Calculated properties

Within PBEsol on rescaled r²SCAN geometries, cleavage through a sheet of Ta on Ti sites in the (100) plane of TiN [Fm-3m] (2.79 Ta per nm² or 1 per 4 primitive cells of the plane, neutral cell, cut between atomic planes 2.12 Å apart, with Ti and N outermost on both sides) (remark: not checked against measurements) is found to have a segregation energy per Ta atom from the bulk to the relaxed fracture surface (negative for an embrittler) of -0.20 eV, a relative change in relaxed cleavage energy compared with the pristine crystal of -3.1 % and a relaxed work of separation W_sep (both surfaces combined) of 2.89 J/m2.